DFT-PBE run on AuCdSb (space group F-43m, No. 216) finished: E_form = -0.1 eV atom⁻¹
HSE06@PBE run on KAuS (space group Cmcm), (100) surface, 9.4 Å film finished: VBM depth below vacuum = 4.9 eV
DFT-PBE run on defect stannite zinc indium selenide (space group I-42m, No. 121) finished: cell parameter a = 5.859 angstrom, unit-cell edge length c = 11.54 angstrom; vs experiment: a = 5.71, c = 11.449 Å (defect zincblende, MgIn2Te4 type)
DFT-r2SCAN run on MoCo2B4 (space group Immm), (001) surface, 18.5 Å film finished: surface energy γ = 2.5 J m⁻²
HSE03 run on ScIn2AlO6 (space group P-6m2, No. 187) finished: theoretical largest energy gap near the Fermi level = 3.620 eV, theoretical occupied-unoccupied gap = 3.620 eV
DFT (LDA) run on GeSc2Se2Te2 (space group R3m), P substituting for Se (3-fold site), 1 in 8 (remark: doubtful: it includes the strain energy of another functional's geometry) finished: substitutional energy = 1.6 eV
DFT-PBE run on manganese (space group Fm-3m, No. 225) (remark: doubtful) finished: cell parameter a = 3.502 angstrom
SevenNet-l3i5 (machine-learned potential) run on manganese aluminum boride MAB phase(100) slab, 7.2 Å thick film finished: surface energy γ = 2.8 J m⁻²